Calculations on the band of the bend of CH bonded to two C (the 4th highest in wavenumber of 8 such; 2 modes per cell) at the reacting site after the step O-H* + SiPh(OMe)3 → O-SiPh(OMe)2* + MeOH on hydroxylated α-cristobalite SiO2(101) (single silanols, 4.9 OH/nm²) (cell area 1.6 nm²) with PBEsol (remark: not checked against measurements; another conformer than in r2SCAN+rVV10; the product may have lower forms) yield an IR intensity per cell with the field normal to the surface of 0.0 km/mol. Calculations on the band of the bend of OH bonded to Ga and In (the lower in wavenumber of 2 such; one mode per cell) at the reacting site after the step O-H* + TiCl4 → O-TiCl3* + HCl on amorphous InGaZnO4 slab bearing 6.9 OH per square nanometer of surface (cell area 1.2 nm²) with PBEsol (remark: not checked against measurements; one small patch, and a learned potential made the glass; the product may have lower forms; rough, from few k-points) yield a total in-plane IR intensity per cell (both components added) of 92 km/mol. Calculations on the band of the antisymmetric deformation of CH3 bonded to C (mixed with the scissor of CH2 bonded to C and N; 15 modes per cell) at the reacting site after the step Si-H* + Hf(NEt2)4 → Si-Hf(NEt2)3* + HNEt2 on Si(100)-(2×1)-H phase with all dimers doubly occupied as H–Si–Si–H (cell area 1.2 nm²) with PBEsol (remark: not checked against measurements; the product may have lower forms) yield an IR intensity per cell with the field normal to the surface of 24 km/mol. Calculations on the band of the bend of CH bonded to two C and Ru (the 2nd highest in wavenumber of 6 such; one mode per cell) at the reacting site after the step O-H* + RuCp2 → O-Ru(C5H5)* + CpH on hydroxylated (-111) surface of monoclinic HfO2 with 2.3 terminal OH/nm² and 2.3 bridging OH/nm² (cell area 1.3 nm²) with PBEsol (remark: not checked against measurements; the product may have lower forms; rough, from few k-points) yield a total in-plane IR intensity per cell (both components added) of 2.0 km/mol.